First-principles data

Formula	System	Method	Remark	Result
third transition state in the aqueous cleavage of the Si-O bond of Si(NH2)2(OH)-OSiH3 (a cluster model of silicon oxynitride) by HF with H3O⁺	3 further explicit waters, etchant at 1 mol/L, its parts already together, associative path; at this point: Si-O forms	B3LYP-D4/C-PCM	-	Si-O distance (bond to the leaving group) 1.653 Å; magnitude of the imaginary frequency 74 cm-1; Si-O distance (forming bond) 2.673 Å; angle between the forming bond and the bond to the leaving group 175 degrees
underdense amorphous InGaZnO4 of density 5.24 g/cm³	Zn atom (bonded to 4 O; 2.99 Å from the defect) at an O vacancy (charge 0; the missing O was bonded to 1 In, 1 Ga and 1 Zn; nearest metals Ga at 1.5 Å, Zn at 1.7 Å, In at 2.3 Å, Zn at 3.0 Å and Zn at 3.2 Å)	LAK on r²SCAN geometries	such values missed their lab check; a learned potential made the glass; the structure isn't a minimum in HSE06	quadrupole coupling C_Q of ⁶⁷Zn -16.8 MHz
amorphous SiBCN with 8 at.% H (Si28B24N54C8H10 model)	one NH3 molecule, at one cell's bottleneck, in a ring of 4 Si, 5 B and 9 N atoms, centred 1.65 Å from the nearest atom of the undisturbed glass, closest contact N to H 1.84 Å	r²SCAN+rVV10	the glass is a bond-switching model; for the intact gas, which may also react with the glass; a lower path may be missing	length of the hop over the barrier 2.5 Å; largest net move of an atom of the glass in the hop over the barrier 0.4 Å; barrier of that single hop from its shallower side (at coarser settings) 0.00 eV; barrier of that single hop from its deeper side (at coarser settings) 0.88 eV
free-standing (011) slab of monoclinic (P21/c) HfO2 with 8 cation layers	with 4 H2O taken up on each face per 37 Å² cell	r²SCAN+rVV10	not checked against measurements	effective coordination number in cation layer 1 (counted from the surface, mean of both faces) 6.7; effective coordination number in cation layer 2 (counted from the surface, mean of both faces) 6.7; effective coordination number in cation layer 3 (counted from the surface, mean of both faces) 6.7; effective coordination number in cation layer 4 (counted from the surface, mean of both faces) 6.7
the gas-phase dissociation Ir(OMe)2⁺ → Ir(OMe) + OCH3⁺ (rearranged)	-	ωB97M-V//ωB97X-D3(BJ)	not checked against measurements	dissociation energy at 0 K 3.17 eV
amorphous mixed oxide of indium, gallium and zinc in the atomic proportions 3:1:2	O atom (neighbours Zn at 1.99 Å (which has 5 O), In at 2.06 Å (5 O), In at 2.19 Å (6 O); 2.74 Å from the defect) at interstitial H (charge -1; as H on metal; nearest metals Ga at 1.6 Å, In at 2.2 Å, Zn at 3.2 Å, Zn at 3.3 Å and Zn at 3.3 Å)	LAK on r²SCAN geometries	such values missed their lab check; a learned potential made the glass; usually not the lowest form at this charge	quadrupole coupling C_Q of ¹⁷O 4.37 MHz; field-gradient asymmetry η 0.37
the reaction Al(C2H5)3F* → Al(C2H5)3* + F* on Al-terminated γ-TiAl(110)	-	rev-vdW-DF2	this method puts whole depositions too far uphill	reaction energy (each species adsorbed separately) 0.30 eV
reaction H2* + Cl* → HCl* + H* on Si-terminated C54-TiSi2(111)	-	r²SCAN+rVV10//rev-vdW-DF2	the same calculation in rev-vdW-DF2 missed its lab check; DFT didn't follow the whole path	activation barrier from the separately adsorbed reactants 0.96 eV